trigonal ordered Mo0.5W0.5N (P3m1) by SevenNet-0 (machine-learned potential) -> V/N 10 Å³ per atom
tetragonal HfSrO3 by PBEsol+U -> V/N 13 Å³ per atom
LiNiO2 (P4/mmm) by vdW-DF -> DOS near EF (about ±0.2 eV) 0.766 states/eV per atom, average vF 3.278 10⁵ m/s, GH 85.20 GPa, modulus of elasticity (Hill average) 214.8 GPa, elastic stiffness constant C11 216.0 GPa, elastic stiffness constant C12 112.3 GPa
Mn4Ag3O8 (Pmmn) by PBE+U -> magnetic moment per atom 1.0 μ_B/atom